{"compound": "interstitial carbon at the coincidence boundary between NiAl(110) and the Ta-terminated (0001) surface of WC-type TaN", "system": "one solute atom per 1.51 nm², with TaN strained 1.5% and -0.6% to fit a 13:20 surface-cell match at 16.1° rotation", "method": "RPBE", "remark": "not checked against measurements; an idealized interface, with no sites tried inside the TaN", "segregation energy from an interstitial site in bulk NiAl (negative if bound) (most stable site) [eV]": -2.83}
{"compound": "[Hf(OH)(H2O)7]³⁺ in aqueous solution", "system": "dodecahedral, S = 0", "method": "B3LYP-D4/C-PCM with no outer waters", "O-H bond length of the most positive H [Å]": 0.973, "zero-point energy [kJ/mol]": 492.5, "coordination number of Hf": 8}
{"compound": "amorphous In-Ga-Zn-O (In:Ga:Zn = 3:1:1)", "system": "In atom (neighbours O at 2.02, 2.07, 2.10 and 2.10 Å; nearest metal Ga at 3.13 Å; 2.7 Å from the defect) at an O vacancy (charge +2; the missing O was bonded to 3 In; nearest metals In at 2.6 Å, In at 2.6 Å, In at 2.7 Å, In at 3.1 Å and In at 3.5 Å)", "method": "LAK on r²SCAN geometries", "remark": "such values missed their lab check, which had only other elements; a learned potential made the glass", "quadrupole coupling C_Q of ¹¹⁵In [MHz]": 634, "field-gradient asymmetry η": 0.32}
{"compound": "diamond-cubic Ge", "space_group": "Fd-3m", "system": "Hf on Ge's site, at the measured lattice, charge 0, atom: Ge with 3 Ge at 2.44 Å and 1 Hf at 2.60 Å, 2.6 Å from the defect", "method": "HSE06 ΔSCF on r²SCAN geometries", "remark": "such values missed their lab check; one k-point can split like atoms by about 0.3 eV", "core-level Ge 2p binding-energy shift (relative to the perfect crystal) [eV]": -0.52}
{"compound": "bare W(110) versus β-Si3N4(0001) with 6.0 OH and 6.0 NH per nm²", "system": "initial uptake of tetrakis(dimethylamido)hafnium after the inhibitor butanal (100 Pa; a full layer wherever it stays), p_precursor = 10 Pa", "method": "transition-state theory on rev-vdW-DF2//r²SCAN+rVV10 (no better than guessing on published processes)", "remark": "this method missed its lab check on sticking probabilities; first steps on ideal surfaces, not a film's selectivity; the slab has a lower form; this approach missed its lab check on selectivity; uptake on W(110) may be too high", "log10 of the uptake rate on W(110) over that on hydroxylated Si3N4 (150 °C)": -19.7, "log10 of the uptake rate on W(110) over that on hydroxylated Si3N4 (250 °C)": -18.0, "log10 of the uptake rate on W(110) over that on hydroxylated Si3N4 (350 °C)": -16.5}
{"compound": "low-density a-InGaZnO4 model with ρ = 5.53 g·cm⁻³", "system": "O atom (bonded to 1 In and 3 Zn; 2.84 Å from the defect) at an O vacancy (charge 0; the missing O was bonded to 1 In, 1 Ga and 1 Zn; nearest metals Zn at 2.2 Å, In at 2.2 Å, Ga at 2.6 Å, Zn at 3.2 Å and Zn at 3.3 Å)", "method": "DFT-r2SCAN", "remark": "such values missed their lab check; a learned potential made the glass; it may ionize in a larger cell", "quadrupole coupling C_Q of ¹⁷O [MHz]": 2.94, "field-gradient asymmetry η": 0.86}
{"compound": "aluminum oxide", "system": "lattice Al atom given an initial recoil energy, corundum structure, PKA coordinated by 6 O, 190-atom supercell at 0 K, recoil direction [1 -0.81 -0.19 -0.49], 39° from the direction to a bonded neighbor, impact parameter 0.7 Å with the Al atom 3.1 Å ahead, single trajectory, PKA energy 56.3 eV", "method": "PBEsol on r²SCAN geometries", "remark": "not checked against measurements", "energy stored in the relaxed damage [eV]": 7.32}
{"compound": "amorphous In-Ga-Zn oxide (In:Ga:Zn = 1:3:2)", "system": "H atom (neighbours Ga at 1.69 Å (which has 3 O), In at 1.99 Å (4 O); nearest O at 2.69 and 2.77 Å) at an O vacancy holding two H (charge +2; as one H on metal and a hydroxyl; the missing O was bonded to 2 In, 1 Ga and 1 Zn; nearest metals Ga at 1.7 Å, In at 2.2 Å, Zn at 2.6 Å, In at 2.7 Å and Ga at 3.7 Å)", "method": "LAK on r²SCAN geometries", "remark": "such values missed their lab check, which had only other elements; a learned potential made the glass", "quadrupole coupling C_Q of ²H [MHz]": 0.064, "field-gradient asymmetry η": 0.30}
{"compound": "w-aluminum nitride", "system": "H(i)–Ge(Al), lowest-energy structure taken separately for each charge", "method": "DFT-HSE06", "remark": "the pair may not be bound; not checked against measurements", "relaxation volume (charge +2, Fermi level at the valence band top) [Å³]": 6.5, "relaxation volume (charge +2, Fermi level at the conduction band bottom) [Å³]": 20.5, "slope of the formation energy with tensile biaxial strain in the (001) plane (charge +2, Fermi level at the valence band top) [meV/%]": 101, "slope of the formation energy with tensile strain under uniaxial stress along [100] (charge +2, Fermi level at the valence band top) [meV/%]": 36}
{"compound": "an isolated pair of neutral He and Be atoms", "system": "lowest electronic state found, relative to the separate atoms", "method": "scalar-relativistic PBE0", "remark": "not checked against measurements", "interaction energy (2 Å apart) [eV]": 0.500, "interaction energy (2.2 Å apart) [eV]": 0.309, "interaction energy (2.4 Å apart) [eV]": 0.184, "interaction energy (2.6 Å apart) [eV]": 0.106, "interaction energy (2.8 Å apart) [eV]": 0.059, "interaction energy (3 Å apart) [eV]": 0.031}
{"compound": "titanium disilicide", "space_group": "Fddd", "system": "freestanding 1.07 nm thick membrane with (001) surface orientation, made, short axis a, long axis c, 5 layers of atoms, ordered O adsorption on the top surface only, areal density 5.1 at./nm², temperature 300 K, transport direction [100]", "method": "DFT-r2SCAN", "remark": "not checked against measurements", "ballistic conductance per width (Fermi level shifted by -0.2 eV) [G₀/nm]": 5.94, "ballistic conductance per width (Fermi level shifted by -0.1 eV) [G₀/nm]": 6.26, "ballistic conductance per width (Fermi level shifted by +0.1 eV) [G₀/nm]": 6.60, "ballistic conductance per width (Fermi level shifted by +0.2 eV) [G₀/nm]": 7.41}
{"compound": "Fd-3m Ge with [B_Ge] = 1.4×10²¹ cm⁻³ (3.12% of lattice sites)", "system": "neutral dopants arranged periodically, fixed undoped r2SCAN cell, without spin-orbit interaction, E_c evaluated at L", "method": "LAK on r²SCAN geometries", "remark": "the same calculation in HSE06 missed its lab check", "computed change in the band gap (undoped host with as many holes in jellium) [eV]": 0.007, "rise of the absorption edge (undoped host with as many holes in jellium) [eV]": 0.881, "optical effective mass (undoped host with as many holes in jellium) [m_e]": 0.329, "unscreened plasma energy (undoped host with as many holes in jellium) [eV]": 2.39}
{"compound": "B interstitial located at the Sigma 11 (113)[1-10] symmetric tilt boundary in fluorite CoSi2", "system": "lowest-energy interstitial site, one solute atom per 0.94 nm²", "method": "DFT-r2SCAN", "remark": "not checked against measurements", "segregation energy from an interstitial site in bulk CoSi2 (negative if bound) [eV]": -1.56}
{"compound": "β-Ga2O3", "space_group": "C2/m", "system": "N on O's site next to a vacancy of Ga, charge +3, spin 1/2, on the Ga site with 4 O at a mean 1.84 Å and the O site with 3 Ga at a mean 1.91 Å, about Cs symmetry, nucleus: Ga with 5 O at 1.89 to 2.03 Å, 3.27 Å from the atom with the most spin, mean of 2 alike", "method": "DD-PBE0 on HSE06 geometries", "quadrupole coupling eQVzz/h of ⁶⁹Ga [MHz]": 18.8, "net spin on the atom (in its Voronoi cell) [electrons]": 0.002}
{"compound": "CH2-bridged OSG (SiCOH) with CH2 at 25% of the bridging sites (modeled as Si32C16O48H32)", "system": "one He atom, at the bottleneck of one simulation cell, within a ring of 7 Si, 1 C and 6 O, centered 2.03 Å from the nearest atom of the unperturbed glass, shortest contact He···O 2.25 Å", "method": "r²SCAN+rVV10", "remark": "the glass is a bond-switching model", "length of the hop over the barrier [Å]": 4.4, "largest net move of an atom of the glass in the hop over the barrier [Å]": 0.4, "barrier of that single hop from its shallower side (at coarser settings) [eV]": 0.28, "barrier of that single hop from its deeper side (at coarser settings) [eV]": 0.38}
{"compound": "silicon", "space_group": "Fd-3m", "system": "ordered alloy with germanium at a site fraction x = 1/8 on the silicon sublattice, P-43m Si7Ge cell, zero net charge, (111)[11-2] shear deformation with all other strains free to relax", "method": "DFT-r2SCAN", "distance between the Si-Ge neighbours that the load stretches most (at 17.5% shear strain) [Å]": 2.417, "distance between the Si-Ge neighbours that the load stretches most (at 21% shear strain) [Å]": 2.426, "distance between the Si-Ge neighbours that the load stretches most (at 24.5% shear strain) [Å]": 2.438, "distance between the Si-Ge neighbours that the load stretches most (at 28% shear strain) [Å]": 2.447, "distance between the Si-Ge neighbours that the load stretches most (at 31.5% shear strain) [Å]": 2.458, "distance between the Si-Ge neighbours that the load stretches most (at 35% shear strain) [Å]": 2.469}
{"compound": "Ta((CH3)3CN)(N(CH3)2)2(NH) adsorbed on N-terminated ε-TaN(10-11)", "method": "rev-vdW-DF2", "longest C-N bond length within the adsorbate [Å]": 1.49}
{"compound": "Si3N4 on Si(111)", "system": "Si atom (bonded to 1 H at 1.47 Å and 3 N at 1.69 to 1.79 Å; 1.7 Å from the defect's centre; 3.6 Å into the amorphous Si3N4 from the interface) at an N dangling bond (backed by three Si) (charge -1; 5.1 Å into the amorphous Si3N4 from the interface) in a stack", "method": "r²SCAN ΔSCF on HSE06 geometries", "remark": "atoms' shifts narrowly missed their lab check; one small model of the interface; the frozen core made Si's shifts 12% too large in test molecules; includes this model's interface dipole", "core-level Si 2p binding-energy shift (relative to the mean line inside the Si without the defect) [eV]": 1.50}
{"compound": "wurtzite AlN doped with 8.33% Yb on the cation sites", "system": "fully relaxed, single Al44Yb4N48 SQS", "method": "r²SCAN+rVV10", "remark": "not checked against measurements", "lattice constant a [Å]": 3.160, "lattice constant c [Å]": 5.011}
{"compound": "non-crystalline SiO2 with 4.1 surface OH groups per square nanometer", "system": "SnCl4 adsorbed, A = 1.45 nm² per cell", "method": "ωB97M-V//r²SCAN+rVV10", "remark": "not checked against measurements; one patch of a glass that a learned potential made; the slab has a lower form", "molecular adsorption energy (negative if bound) [eV]": -0.75}
{"compound": "platinum silicide", "space_group": "Pnma", "system": "F(i) defect", "method": "RPBE", "remark": "not checked against measurements; the crystal distorts easily, so it may depend on the cell; a host atom left its site as it relaxed", "formation energy relative to that of F's most stable site (extreme Pt-rich limit, where a native defect costs no energy) [eV]": 1.12, "formation energy relative to that of F's most stable site (extreme Si-rich limit, where a native defect costs no energy) [eV]": 1.64, "formation energy relative to that of F's most stable site (chemical potentials midway between their two extremes) [eV]": 1.35}
{"compound": "the gas-phase reaction Ru(C2H5)Cp(CO) + SiF(OH)(OSiH3)2 → RuH(OSiF(OSiH3)2)(C2H5)Cp(CO)", "system": "second reactant: a molecular model of a silanol beside a fluoride; surface modeled: silica", "method": "PBE0-D3(BJ)//ωB97X-D3(BJ)", "remark": "not checked against measurements", "activation enthalpy at 298 K (from separated reactants, singlet path) [kJ/mol]": 61.9}
{"compound": "germanium-doped R3m InGaZnO4 with a dopant concentration of 1.4×10²¹ cm⁻³ (11.1% of the gallium sites)", "system": "crystalline, Ga and Zn in distinct layers, ordered neutral dopants, lattice constants fixed at pristine r2SCAN values, SOC neglected", "method": "HSE06 on r²SCAN geometries", "remark": "this method missed its lab check", "rise of the absorption edge (undoped host with as many electrons in rigid bands) [eV]": 1.341, "optical effective mass (undoped host with as many electrons in rigid bands) [m_e]": 0.455, "unscreened plasma energy (undoped host with as many electrons in rigid bands) [eV]": 2.03}
{"compound": "reaction Mo(N(CH3)2)4* + O* → Mo(CH3NCH2)(N(CH3)2)3* + OH* on Mo(111)", "method": "optB88-vdW//rev-vdW-DF2", "remark": "this method puts whole depositions too far uphill", "reaction energy (each species adsorbed separately) [eV]": -0.34}
{"compound": "aqueous half-reaction [MoO3F(OH)(H2O)]²⁻ + e⁻ ⇌ [MoO2F(OH)3]³⁻", "method": "PBE0-D3(BJ)/SMD//B3LYP-D4 with 12 explicit outer waters", "remark": "the method's mean absolute error on like measurements is 0.19 V", "standard reduction potential vs SHE [V]": -0.87}
{"compound": "the reaction CH3CH2CH2CH3* → CH3CH2CH2CH2* + H* on W(110)", "method": "r²SCAN+rVV10//rev-vdW-DF2", "remark": "not checked against measurements", "reaction energy (each species adsorbed separately) [eV]": -1.09}
{"compound": "SiF4 adsorbed on monolayer WSe2 (freestanding)", "system": "undissociated, 0.66 molecules/nm²", "method": "r²SCAN+rVV10", "shortest nonbonded distance from adsorbate Si to surface Se [Å]": 3.56, "largest change in Si-F bond length on adsorption [Å]": 0.002}
{"compound": "hydrogen-covered GaN(000-1)", "system": "neutral Si atom on Ga's site, H-covered to 0.75 monolayer, 1.05 nm² periodic surface cell", "method": "RPBE//r²SCAN+rVV10", "remark": "r2SCAN+rVV10 missed its lab check; its electronic state is in doubt; the polar slab has an unscreened field", "segregation energy from the sixth atomic layer to the second atomic layer (negative if favourable) [eV]": -0.17}
{"compound": "4H-SiC", "space_group": "P63mc", "system": "vacancy of Si, on the quasi-cubic site of Si, net spin 3 μB at charge -1 and 2 μB at charge -2, in a metastable form at charge -1", "method": "HISS + one-dimensional multiphonon theory with HSE06 coupling", "remark": "the carrier changes its orbital on the way; from an extrapolated curve; such values missed their lab check badly, and real capture can be far faster", "direct multiphonon capture cross-section at 300 K (electron capture at charge -1) [cm²]": 1.9e-19}
{"compound": "gas-phase reaction SiH3(SH) → SiH3 + SH", "method": "PBE0-D3(BJ)", "remark": "not checked against measurements", "bond dissociation enthalpy at 298 K [kJ/mol]": 359.3, "reaction entropy at 298 K and 1 bar [J/(mol K)]": 140}
{"compound": "initially clean NiSi(010) (Pnma setting, b the shortest axis) after adsorption of 0.9 I/nm²", "system": "surface area of 1.13 nm² per cell", "method": "r²SCAN+rVV10", "remark": "the starting surface has a lower form", "mean Bader charge (added I bonded to 1 Si) [e]": -0.53, "mean I-Si bond length (added I bonded to 1 Si) [Å]": 2.508}
{"compound": "CCH2CH2CCCH2CHC on Ru(0001)", "method": "RPBE//rev-vdW-DF2", "remark": "the same calculation in rev-vdW-DF2 missed its lab check", "formation energy (against CH4(g) and H2(g)) [eV]": 9.03}